According to HISS, monoclinic WO3 [P21/c] (+1.5% shear strain between [010] and [001]) has a calculated band-gap energy of 3.5 eV. Experimentally, unstrained WO3 (P21/c) has a band gap of 2.7 eV.
According to SCAN, Ta3NbO10 [P1] (-3% uniaxial strain along [100]) has a calculated band-gap energy of 3.3 eV.